Crystal & Symmetry & System & Functional & Remark & Result \\
\hline
Zr$_{2}$MoAg & P4/mmm & - & SevenNet-l3i5 (machine-learned potential) & doubtful: it relaxed to a cell whose proportions differ from the given one's by over 8% & shear modulus (VRH average) 22.59 GPa; VRH-averaged elastic modulus E 63.57 GPa; C$_{11}$ 140.4 GPa; C$_{12}$ 100.7 GPa; C$_{13}$ 101.6 GPa; C$_{33}$ 139.1 GPa \\
CaMgPd2Al2 & P-3m1 & - & r2SCAN meta-GGA & - & ρ$_{0λ}$ along c 18.15 10⁻¹⁶ Ω m² \\
Ta2Si3C5 & P3m1 & -2.25% uniaxial strain along [0001], other dimensions held & r2SCAN meta-GGA & - & lowest q = 0 optical phonon frequency ν$_{opt}$ (minus sign if imaginary) 65.06 cm⁻¹ \\
TiRu$_{4}$Pt & F$\bar{4}$3m & - & SevenNet-l3i5 (machine-learned potential) & - & bulk modulus K 257 GPa \\
PbZn$_{4}$Se$_{5}$ & Imm2 & - & DFT-LDA & - & average volume per atom 24 Å³ per atom \\
Ag$_{2}$Al$_{2}$SSe$_{3}$ & C2 & - & DFT (PBEsol) & - & directionally averaged hole effective mass (harmonic mean) 0.418 m_0; shear modulus (VRH average) 17.44 GPa; VRH-averaged elastic modulus E 46.69 GPa; Γ-point frequency of the computational cell's topmost phonon branch 410.7 cm⁻¹; VRH Poisson's ratio 0.338; polycrystalline longitudinal sound velocity 3.837 km/s \\
Pt$_{3}$AuZn$_{4}$ & P4/mmm & - & DFT (PBEsol) & - & DOS within ~0.2 eV of E$_{F}$ 0.249 states/eV per atom \\
Sr$_{2}$PtAuN & P4/mmm & - & PET-OMat-S (machine-learned potential) & - & shear modulus (VRH average) 28.86 GPa; VRH-averaged elastic modulus E 75.51 GPa; C$_{11}$ 97.27 GPa; C$_{12}$ 23.77 GPa; C$_{13}$ 43.18 GPa; C$_{33}$ 236.2 GPa \\
Ca$_{2}$N$_{2}$H & C2/c & - & r2SCAN meta-GGA & - & ΔH$_{f}$ -0.7 eV/atom \\
TaCoIr$_{2}$ & I$\bar{4}$m2 & - & DFT-LDA & - & DOS within ~0.2 eV of E$_{F}$ 0.945 states/eV per atom; mean Fermi velocity ⟨v$_{F}$⟩ 2.668 10⁵ m/s \\
Mo$_{6}$CoCu & Pm$\bar{3}$ & - & DFT (PBEsol) & - & bulk modulus K 258 GPa \\
TeAsBr & P3m1 & - & DFT-LDA & - & ΔH$_{f}$ -0.4 eV/atom \\
Zn$_{6}$HgS$_{6}$Se & R3m & - & r2SCAN meta-GGA & - & average volume per atom 21 Å³ per atom \\
BaHfBi$_{2}$ & R$\bar{3}$m & under biaxial strain of +2% in the (0001) plane, other dimensions fixed & PET-OMat-S (machine-learned potential) & - & elastic strain energy 7.667 meV/atom; direction-averaged in-plane stress σ$_{ip}$ (positive for tension) 1.678 GPa \\
Ba2SnPbO6 & C2/m & - & r2SCAN meta-GGA & - & shear modulus (VRH average) 40.11 GPa; VRH-averaged elastic modulus E 109.5 GPa; Γ-point frequency of the computational cell's topmost phonon branch 692.1 cm⁻¹; VRH Poisson's ratio 0.365; polycrystalline longitudinal sound velocity 4.929 km/s; aggregate shear-wave velocity V$_{S}$ 2.275 km/s \\
SrIrAs & P6$_{3}$/mmc & - & HSE06 hybrid DFT & - & ΔH$_{f}$ -0.7 eV/atom \\
Mg4AuCu & I422 & - & PET-MAD-S 1.6 (machine-learned potential) & - & lowest q = 0 optical phonon frequency ν$_{opt}$ (minus sign if imaginary) 105.5 cm⁻¹ \\
Ge$_{2}$As$_{2}$Te$_{5}$ & P$\bar{3}$m1 & -0.75% uniaxial strain parallel to [11$\bar{2}$0] & vdW-DF-cx & - & average volume per atom 27 Å³ per atom \\
Rh$_{2}$Pt & Immm & - & MACE-MPA-0 (machine-learned potential) & - & average volume per atom 15 Å³ per atom \\
BaGa$_{3}$Al & I4mm & - & PET-OMAD-S (machine-learned potential) & without LO-TO splitting & highest-frequency Γ mode without LO–TO splitting 266 cm⁻¹ \\
CsMgBeF$_{5}$ & P1 & - & PET-MAD-S 1.6 (machine-learned potential) & - & average volume per atom 18 Å³ per atom \\
AuB$_{4}$ & R$\bar{3}$m & - & MACE-MPA-0 (machine-learned potential) & without LO-TO splitting & highest-frequency Γ mode without LO–TO splitting 677 cm⁻¹ \\
cubic perovskite CsMgCl$_{3}$ & - & - & DFT (PBEsol) & - & static relative permittivity 8 \\
Heusler Rh2CuSn & Fm-3m & - & r2SCAN meta-GGA & - & ΔH$_{f}$ -0.4 eV/atom \\